formula	system	functional	remark	result
B substituting for Si at the (211) twin boundary in C11b WSi2	substitutional at the most open Si site, one solute per 0.85 nm²	r²SCAN	not checked against measurements	E_seg relative to a substitutional site in bulk WSi2 (negative if bound) -0.14 eV
Cu substituting for W at the coincidence interface of tetragonal WSi2(110) with Ti-terminated TiN(111)	solute replacing the most compressed W atom, one per 0.71 nm², 4:9 surface-cell coincidence, 0.2° rotation, strain on TiN 1.2% and 0.4%	r²SCAN	not checked against measurements; an idealized interface, with no sites tried inside the TiN	E_seg relative to a substitutional site in bulk WSi2 (negative if bound) -0.07 eV
Co substituted for Si at the coincidence interface of tetragonal WSi2(110) and the Si-terminated 3C-SiC(111) surface	interfacial solute density of one atom per 0.71 nm², 4:9 surface cells in coincidence at 0.2°, SiC side strained by -1.7% and -2.5%	RPBE	not checked against measurements; an idealized interface, with no sites tried inside the SiC	minimum segregation energy over all sites, relative to a substitutional site in bulk WSi2 (negative if bound) -1.27 eV